Computed values

Task: estimate the HSE06@PBE result for SSeZn₂ (P3m1, trigonal).
Answer: calculated band gap 2.5 eV

Measurements on unstrained Ag2S (P21/c) find a band gap of 1.14 eV.
Task: estimate the PBE0 result for Ag₂S (Cmcm, orthorhombic) (+1.2% biaxial strain in the (100) plane).
Answer: calculated band gap 2.5 eV